First-principles data

When Hg2Mg2Se3Te (space group P-4m2) is calculated with DFT-PBEsol (remark: without LO-TO splitting), the highest zone-center phonon is 286 cm⁻¹.
We ran PET-OMat-S (machine-learned potential) on CuAl (space group Pnma) (lattice parameters set to AuAl values) (remark: without LO-TO splitting) and found that its highest zone-center phonon is 245 cm⁻¹.